Compound & System & Theory & Remark & Result \\
\hline
V_O with 2 added H near the a-HfO2/a-InGa3Zn2O8 interface & a-InGa3Zn2O8 side of interface 1, d = 6.3 Å & TASK & one site in one model; the glass itself may hold the carrier; the passivant doesn't stay bonded at the defect; a nearby site is lower; a lower state of another sort isn't counted; the defect moves or rebonds away from this site; includes a wider rearrangement of the stack; the same calculation in HSE06 missed its lab check & (+4/+2) charge transition level above the VBM of amorphous InGa3Zn2O8 1.76 eV \\
an O vacancy near the interface of amorphous Al2O3 on amorphous InGa3Zn2O8 & 0.4 Å into the amorphous Al2O3 from interface 2 & r2SCAN meta-GGA & one site in one model; one charge is only metastable; includes a wider rearrangement of the stack; a lower structure may be missing; the same calculation in HSE06 missed its lab check & (+2/+1) charge transition level above the VBM of amorphous InGa3Zn2O8 3.32 eV \\